Compound, Symmetry, System, Theory, Remark, Result
clean Cu(111), -, "C atom (bonded to O and Co) of intact adsorbed Co(CO)3(NO), areal coverage of 1.14 per square nanometer", PBEsol ΔSCF on r²SCAN+rVV10 geometries, not checked against measurements, "C 1s BE shift (adsorbate-free surface WF added, ref. C bound to O and Co in Co(CO)₃(NO) gas) -2.62 eV"
MgO with a hydroxylated (111) face carrying bridging OH at an areal density of 13.1 nm⁻², -, "F atom (bonded to C; accepting an H bond from O; one of 2 alike) of intact adsorbed CF2, areal coverage of 1.09 per square nanometer", HSE06 ΔSCF on r²SCAN+rVV10 geometries, "not checked against measurements; at best metastable, as a reacted form is lower", F 1s core-level shift (CLS) from the line of F bound to C in gas-phase CF₂ -6.65 eV
freestanding (001)-oriented antipolar Pbca HfO₂ thin film with a thickness of 6 cation layers, -, "indexed with a = 10.0 Å, b = 5.2 Å, c = 5.0 Å, no adsorbates, La-doped in the second cation layer, 2 La on Hf sites and 1 O vacancy per 52 Å² cell", LDA on r²SCAN+rVV10 geometries, the same calculation in r2SCAN+rVV10 missed its lab check; includes a lasting rearrangement of the host, relative energy of La at this site vs. the film center (negative if more stable here) -0.239 eV per La
wurtzite GaN, P63mc, "Cd on Ga's site next to Fe on Ga's site, charge -1, spin 5/2, about Cs symmetry, nucleus: Cd with 4 N at 2.17 to 2.19 Å, part of the defect, 3.19 Å from the atom with the most spin", HSE06 hybrid DFT, -, integrated spin magnetization in the atom's Voronoi volume 0.010 electrons; s-projected spin magnetization within the atom's PAW sphere 0.001 electrons; l = 1 component of the spin population in the atom's PAW sphere 0.005 electrons; d-orbital spin population in the atom's PAW sphere 0.006 electrons; f-projected spin magnetization within the atom's PAW sphere 0.001 electrons